Se3 Te1 W2, 2D sheet; optB88-vdW; calculated band gap 1.36 eV
B2 In1 N3, 2D sheet, ΔL/L_0 = +3% along the in-plane direction orthogonal to a shortest lattice vector, other dimensions clamped; HSE06; calculated band gap 4.27 eV
orthorhombic lanthanum orthotantalate, +3.6% biaxial (001) strain at constant perpendicular cell length; PBEsol; calculated band gap 3.13 eV
TlBiSe2 (thallium bismuth diselenide) in R-3m; HSE06@PBE; calculated band gap 0.56 eV
CaPb2Bi2 in P-3m1; HSE06; calculated band gap 0.00 eV
N3 Sc2 Y1 in P-3m1; PBEsol0 (remark: doubtful: the step to a band edge, which was taken from another method's bands, may not hold here); calculated band gap 1.51 eV
SiGe in C2/c; GFN1-xTB (tight binding); calculated band gap 0.31 eV [measured: Si0.5Ge0.5 (alloy, amorphous): optical gap = 1.45 eV (film, hydrogenated a-Si,Ge:H, about 50 at.% Ge, glow discharge, Tauc plot)]
Bi1 Cu1 O1 Se1 in P4/nmm; HSE06; calculated band gap 1.25 eV [measured: band gap = 0.82 eV (ZrSiCuAs type)]